{"compound": "Ag2Cu3In", "space_group": "Cm", "system": "(010) surface, 4.6 Å film", "method": "DFT-LDA", "remark": "doubtful: it includes the strain energy of another functional's geometry", "specific surface energy [J/m2]": 1.39}
{"compound": "(001) AgInBi surface", "space_group": "Immm", "system": "slab thickness = 5.9 Å", "method": "DFT-LDA", "remark": "doubtful: it includes the strain energy of another functional's geometry", "specific surface energy [J/m2]": 0.85}
{"compound": "(110) HfNb2CN2 surface", "space_group": "I4mm", "system": "slab thickness = 4.4 Å", "method": "HISS", "remark": "doubtful: it includes the strain energy of another functional's geometry", "specific surface energy [J/m2]": 1.59}
{"compound": "(10-10) Mg2IrAl3 surface", "space_group": "P6_3/mmc", "system": "slab thickness = 13.6 Å", "method": "r²SCAN", "specific surface energy [J/m2]": 0.98}
{"compound": "(11-20) Ag4CuIn surface", "space_group": "P3m1", "system": "slab thickness = 8.8 Å", "method": "r²SCAN", "specific surface energy [J/m2]": 0.75}
{"compound": "(100) ordered Ga0.8Al0.2P0.8As0.2 surface", "space_group": "I-4m2", "system": "slab thickness = 5.8 Å", "method": "r²SCAN", "specific surface energy [J/m2]": 0.95}
{"compound": "Ca2Pd6Sb3", "space_group": "P-62m", "system": "(10-10) surface, 6.6 Å film", "method": "PET-OMat-S (machine-learned potential)", "specific surface energy [J/m2]": 0.69}
{"compound": "(001) Ca3TaN3 surface", "space_group": "Cmcm", "system": "slab thickness = 12.7 Å", "method": "r²SCAN", "specific surface energy [J/m2]": 0.87}
{"compound": "(110) Pd8AuSn2 surface", "space_group": "C2/m", "system": "slab thickness = 7.8 Å", "method": "SOGGA", "remark": "doubtful: it includes the strain energy of another functional's geometry", "specific surface energy [J/m2]": 1.75}
{"compound": "(11-20) Sc4Ag2CuAl surface", "space_group": "R-3m", "system": "slab thickness = 7.1 Å", "method": "HSE", "remark": "doubtful: it includes the strain energy of another functional's geometry", "specific surface energy [J/m2]": 1.31}
{"compound": "(10-10) HfRhAs surface", "space_group": "P-62m", "system": "slab thickness = 22.9 Å", "method": "GGA-PBEsol", "specific surface energy [J/m2]": 2.13}
{"compound": "(110) Co2Ni3 surface", "space_group": "I4/mmm", "system": "slab thickness = 5.2 Å", "method": "EAM (force field)", "specific surface energy [J/m2]": 2.73}
{"compound": "YGa3Al2", "space_group": "P-3m1", "system": "(11-20) surface, 6.8 Å film", "method": "HSE", "remark": "doubtful: it includes the strain energy of another functional's geometry", "specific surface energy [J/m2]": 0.98}
{"compound": "(10-11) Li6UO6 surface", "space_group": "R-3m", "system": "slab thickness = 5.2 Å", "method": "MACE-MPA-0 (machine-learned potential)", "specific surface energy [J/m2]": 0.48}
{"compound": "(11-20) Ti2PtCuAl2 surface", "space_group": "P-6m2", "system": "slab thickness = 4.3 Å", "method": "EAM (force field)", "specific surface energy [J/m2]": 1.24}
{"compound": "(10-10) Ti3IrCo2 surface", "space_group": "P-3m1", "system": "slab thickness = 7.3 Å", "method": "vdW-DF-cx", "remark": "doubtful: it includes the strain energy of another functional's geometry", "specific surface energy [J/m2]": 2.60}
{"compound": "(110) MgNi2Al surface", "space_group": "Fm-3m", "system": "slab thickness = 10.3 Å", "method": "BLYP", "remark": "doubtful: it includes the strain energy of another functional's geometry", "specific surface energy [J/m2]": 0.85}
{"compound": "(010) ordered Mg0.5Cd0.5S0.75Se0.25 surface", "space_group": "Cm", "system": "slab thickness = 4.1 Å", "method": "PET-OMat-S (machine-learned potential)", "specific surface energy [J/m2]": 0.33}
{"compound": "(11-20) Mg4Pt2GaSi surface", "space_group": "P-6m2", "system": "slab thickness = 8.6 Å", "method": "r²SCAN", "specific surface energy [J/m2]": 1.20}
{"compound": "(100) TiW4 surface", "space_group": "I4/m", "system": "slab thickness = 10.6 Å", "method": "r²SCAN", "specific surface energy [J/m2]": 3.59}
{"compound": "(110) full-Heusler HfNi2Sn surface", "system": "slab thickness = 8.8 Å", "method": "r²SCAN+rVV10", "specific surface energy [J/m2]": 1.87}
{"compound": "(010) double perovskite Ca2MgWO6 surface", "system": "slab thickness = 8.3 Å", "method": "r²SCAN", "specific surface energy [J/m2]": 1.53}
{"compound": "Al2NP", "space_group": "Pmc21", "system": "(110) surface, 12.0 Å film", "method": "HSE", "specific surface energy [J/m2]": 0.88}
{"compound": "(110) Ti2VSn surface", "space_group": "P4/mmm", "system": "slab thickness = 4.7 Å", "method": "r²SCAN", "remark": "doubtful: it includes the strain energy of another functional's geometry", "specific surface energy [J/m2]": 1.30}
{"compound": "(110) Ta3MoSi2 surface", "space_group": "Fmm2", "system": "slab thickness = 4.3 Å", "method": "HSE", "remark": "doubtful: it includes the strain energy of another functional's geometry", "specific surface energy [J/m2]": 2.42}
{"compound": "(11-20) ordered Mg0.2Cd0.4Zn0.4Se surface", "space_group": "R3m", "system": "slab thickness = 8.3 Å", "method": "HSE", "specific surface energy [J/m2]": 0.32}
{"compound": "MgZrCo2", "space_group": "Fm-3m", "system": "(110) surface, 6.5 Å film", "method": "r²SCAN+rVV10", "specific surface energy [J/m2]": 2.32}
{"compound": "(100) AgHg2AlS4 surface", "space_group": "I-42m", "system": "slab thickness = 5.8 Å", "method": "HSE", "specific surface energy [J/m2]": 0.36}
{"compound": "(110) MnN surface", "space_group": "I4/m", "system": "slab thickness = 5.3 Å", "method": "GGA-PBEsol", "specific surface energy [J/m2]": 0.98}
{"compound": "(110) WMn2Ga surface", "space_group": "Fm-3m", "system": "slab thickness = 8.3 Å", "method": "GGA-PBEsol", "specific surface energy [J/m2]": 2.60}
{"compound": "(001) Sb5Se8 surface", "space_group": "F-43m", "system": "slab thickness = 5.8 Å", "method": "r²SCAN", "specific surface energy [J/m2]": 0.10}
{"compound": "(010) ordered ScPtGa1.5Al0.5 surface", "space_group": "Cm", "system": "slab thickness = 10.5 Å", "method": "r²SCAN", "specific surface energy [J/m2]": 1.68}